When DyHO<sub>2</sub> in P2<sub>1</sub>/m is calculated with PBEsol, the mean Dy-site bond distance (CN = 7) is 2.326 angstrom.